formula; case; theory; remark; result
bare C54-TiSi2(001) slab; reaction HfCpCl3 → HfCl3* + C5H5* (HfCpCl3 = trichloro(cyclopentadienyl)hafnium), 1.57 nm² cell; r2SCAN+rVV10; "other bonds change too; the slab has a lower form"; "smallest of the 5 scissile hafnium–carbon bond distances at the transition state 2.75 Å; longest of the 5 scissile Hf–C bond lengths in the TS geometry 4.76 Å; lower bound on the imaginary frequency of the transition state 89 1/cm"
bare Pt(111); reaction Hf(MeCp)2Me2 → Hf(MeCp)2Me* + Me* (Hf(MeCp)2Me2 = dimethylbis(methylcyclopentadienyl)hafnium), 1.07 nm² cell; r2SCAN+rVV10; its electronic state is in doubt; "Hf–C separation at the saddle point for the bond that breaks 3.24 Å; lower bound on the imaginary frequency of the transition state 362 1/cm"